DFT results

crystal & space group & system & theory & remark & result \\
\hline
Zr3Al & Pm-3m & interstitial Al & r2SCAN & a host atom left its site as it relaxed; another form has nearly the same energy & relaxation volume (216-site supercell) 25.6 Å³; distance from the defect atom to the nearest Al atom 2.40 Å; Bader charge of the Al defect atom -0.89 e \\
Si(111):H with a single H on every topmost Si atom & - & O atom (in H2O4Ru; bonded to Ru, and to 2 Si of the surface; one of 2 alike) of reacted RuO4 (split into Ru (on Si), 2 × OH (with H from the slab, on Si) and 2 × O (on Si)), adsorbed at a surface density of 0.87 × 10¹⁴ per cm² & r2SCAN on r2SCAN+rVV10 geometries & other products may be lower & Bader charge of O (ground state) -1.58 e \\
TiN (100), bare & - & MoCl5 adsorbed on a full inhibitor layer of butyltrihydroxysilane (bound by Si(nBu)(OH)3 → SiC4H11O3* + ½ H2; 5.6 per nm²), less one molecule per cell,, simulation cell cross-section 1.78 nm² & transition-state theory on rev-vdW-DF2//r2SCAN+rVV10 & not checked against measurements; the adsorbed precursor is ionized, so this holds only at about one per cell; with estimated vibrations & Arrhenius activation energy of molecular desorption (400 °C) 1.06 eV; log10 of the rate constant of molecular desorption in s⁻¹ (250 °C) 6.6; log10 of the rate constant of molecular desorption in s⁻¹ (400 °C) 8.9; log10 of the rate constant of molecular desorption in s⁻¹ (550 °C) 10.3 \\
fcc Cu & - & substitutional Al & PBEsol & this method missed its lab check & relaxation volume 2.7 Å³; slope of the formation energy with tensile biaxial strain in the (111) plane -36 meV/%; slope of the formation energy with tensile strain under uniaxial stress along [100] -5 meV/% \\